Calculated properties

| Crystal | Space group | System | Theory | Remark | Result |
|---|---|---|---|---|---|
| Al2SiTe(1 0 1) slab | I-42d | terminated by a half layer of Al, with Te beneath, from the bulk band edges | r²SCAN+rVV10 | - | CBM depth below vacuum 3.7 eV |
| MgO | - | interstitial gold (Au_i) | HSE06 hybrid DFT | further charges may be stable | zero-phonon line for hole capture in charge state 0 5.20 eV; relaxation energy for hole capture in charge state 0 1.51 eV; average phonon energy for hole capture in charge state 0 56 meV; classical NMP hole-capture barrier (initial charge state 0) 2.26 eV; peak photon energy emitted if hole capture by the 0 charge state is radiative 3.69 eV; spectral width of the emission at T = 300 K (h⁺ capture, initial q = 0) 0.77 eV |
| SiC | - | Zn migration by the interstitial mechanism, 4H, charge +2 | RPA+ on HSE06's orbitals | this method missed its lab check | ΔE_m for migration in the (0 0 1) plane 1.48 eV |
| LiCaYBr6 | P-31c | substitutional oxygen impurity at the bromine site (OBr) | r²SCAN+rVV10 with HSE06 band edges | - | ZPL (e⁻ capture at q = 0) 3.89 eV; lattice reorganization energy λ (e⁻ capture, initial q = 0) 1.28 eV; ⟨ħω⟩ (e⁻ capture, initial q = 0) 32 meV; lower bound to the Huang-Rhys S factor for electron capture at a centre in charge state 0 40.0; classical barrier for nonradiative electron capture in the 0 charge state 1.34 eV; PL peak position for radiative electron capture by the 0 charge state 2.61 eV |
| YAuS2 | R-3m | self-localized hole | r²SCAN+rVV10 | no self-trapped carrier was found | trapping energy E_trap 0.00 eV |
| In2GeSe | I-42d | (001) surface, ending in half a plane of In over GeSe | r²SCAN+rVV10 | - | change in distance of the outermost In atoms from the slab midplane on relaxation -1.25 Å |
| YCr0.5V0.5O3 | Pnma | random solid solution | r²SCAN+U | - | formation energy -3.3 eV/atom |
| Ca2Ge | Pnma | substitutional samarium impurity at the calcium site (SmCa), site 4c at 0.15 0.25 0.58, in the growth that favours it most | r²SCAN with HSE06 band edges | - | E_form (E_F at midgap) 0.08 eV |
| GaN | - | substitutional indium impurity at the gallium site next to a gallium interstitial (In_Ga–Ga_i) | HSE06 hybrid DFT | - | (1+/3+) CTL above the VBM 2.01 eV; (1+/3+) CTL below the CBM 1.19 eV |
| YAl7N8 | Cm | - | r²SCAN with HSE06 band edges | - | p-type Fermi-level pinning energy relative to the valence band maximum 0.65 eV; n-type doping limit (E_CBM − E_F) -0.17 eV |
| BaZn2O3 | Immm | interstitial hydrogen (H_i) | HSE06 hybrid DFT | - | (1-/1+) CTL above the VBM 2.91 eV; (1-/1+) CTL below the CBM 0.25 eV |
| NiS3O9(0 1 0) slab | Cc | terminated by a half layer of Ni, with O beneath, from the bulk band edges | r²SCAN+U | - | CBM depth below vacuum 6.3 eV |
| Mg15ZnO16 | P4/mmm | interchange of one Mg atom and one Zn atom, charge: 0 | r2SCAN meta-GGA | - | swap energy ΔE_swap for two nearby atoms -0.01 eV |
| Rb2Ni(H2P2O7)2·2H2O(0 1 0) slab | P-1 | terminated by a half layer of O, with H and O beneath, from the bulk band edges | r²SCAN+U | - | VBM depth below vacuum 7.8 eV |
| CuGaTeSe(1 1 0) slab | Cc | Cu-terminated, with Te beneath, from the bulk band edges | r²SCAN+rVV10 | - | CBM depth below vacuum 4.2 eV |
| Ag2BeSiSe4 | I-4 | substitutional nickel impurity at the beryllium site (NiBe) | HSE06 hybrid DFT | - | (1-/0) CTL above the VBM 1.63 eV; (1-/0) CTL below the CBM 0.81 eV |
| YZnSn2 | P4/nmm | neutral missing zinc atom (VZn), Zn-rich | r2SCAN meta-GGA | - | formation energy E_f 0.5 eV |
| BaSiO3 | P212121 | Fe on Si's site | r²SCAN with HSE06 band edges | - | ZPL (e⁻ capture at q = 0) 3.72 eV; lattice reorganization energy λ (e⁻ capture, initial q = 0) 1.38 eV; ⟨ħω⟩ (e⁻ capture, initial q = 0) 77 meV; classical barrier for nonradiative electron capture in the 0 charge state 0.99 eV; PL peak position for radiative electron capture by the 0 charge state 2.34 eV; full width at half maximum of the emission band at 300 K for electron capture at charge 0 0.81 eV |
| UCu4Al8 | I4/mmm | (100) surface, ending in Al over Al and 4 Cu and, on the other side, ending in UAl4 over Al | r2SCAN meta-GGA | - | average surface energy 1.21 J/m²; azimuthally averaged mean surface stress (tensile > 0) 1.9 N/m |
| TiSi2O6 | C2/c | P on Si's site | DD-RSH-CAM | - | (0/1+) CTL above the VBM 4.56 eV; (0/1+) CTL below the CBM 2.88 eV |
| Li2Ba2SbAs | P-6m2 | missing arsenic atom (VAs) | r²SCAN+rVV10 with HSE06 band edges | - | (1+/2+) CTL above the VBM 0.45 eV; (1+/2+) CTL below the CBM 0.89 eV; (0/1+) CTL above the VBM 1.21 eV; (0/1+) CTL below the CBM 0.13 eV |
| La4PTe2S(1 0 -1) slab | P2/m | La-terminated, with TeS beneath | r²SCAN+rVV10 | - | WF 2.5 eV |
| Zn4Se3S | P-43m | substitutional holmium impurity at the zinc site (HoZn), in the growth that favours it most | r²SCAN with HSE06 band edges | - | formation energy in the +1 charge state with the Fermi level at the valence band maximum -0.13 eV; formation energy in the 0 charge state with the Fermi level at the valence band maximum 2.43 eV; formation energy in the -1 charge state with the Fermi level at the valence band maximum 5.43 eV |
| AgZn3GaS5 | P1 | F on S's site, site 1a at 0.1 0.13 0.4 | HSE06 hybrid DFT | - | (1-/1+) CTL above the VBM 2.07 eV; (1-/1+) CTL below the CBM 0.78 eV |